First-principles data

Compound; Space group; System; Functional; Remark; Total spin magnetic moment of the cell [Bohr magnetons]; Maximum site-projected spin moment [Bohr magnetons]
trigonal CdZn5STe5; P3m1; Cu-for-Cd substitution, site fraction 1/4; r²SCAN; doubtful: the moment doesn't fit the electron count, so bands are partly filled on this k-mesh; 0.556; 0.111
As (arsenic); -; Te on a lattice site in a sheet, site fraction 1/32; PBE; doubtful; 0.500; 0.083